First-principles data

At the rev-vdW-DF2 level, Li2RhGa in F-43m shows an enthalpy of formation of -0.41 eV per atom. According to PBEsol, GaAl5P3As3 in P3m1 has an enthalpy of formation of -0.47 eV per atom. At the SevenNet-l3i5 (machine-learned potential) level, SbB2N3 in Cmc21 shows an enthalpy of formation of -0.37 eV per atom. According to LDA, HfZrSe4 in Pc (remark: doubtful: it includes the strain energy of another functional's geometry) has an enthalpy of formation of -1.27 eV per atom. At the PBE+D3(BJ) level, Ga2InSb3 in P3m1 shows an enthalpy of formation of -0.09 eV per atom. According to PBEsol, PdP2 in C2/c has an enthalpy of formation of -0.49 eV per atom. At the revPBE level, TiSiO4 in Cmmm shows an enthalpy of formation of -2.53 eV per atom. At the PBEsol level, InGa2As2Sb in P3m1 shows an enthalpy of formation of -0.14 eV per atom. According to LDA, Ba3Ru2O7 in I4/mmm (remark: doubtful: it includes the strain energy of another functional's geometry) has an enthalpy of formation of -2.45 eV per atom. According to LDA, Li2SrTa2Se7 in I4/mmm (remark: doubtful: it includes the strain energy of another functional's geometry) has an enthalpy of formation of -0.88 eV per atom. According to MS2, NaIn in R-3m (remark: doubtful: it includes the strain energy of another functional's geometry) has an enthalpy of formation of -0.03 eV per atom. At the SevenNet-0 (machine-learned potential) level, CoPdNi2Ge4 in Pm shows an enthalpy of formation of -0.33 eV per atom.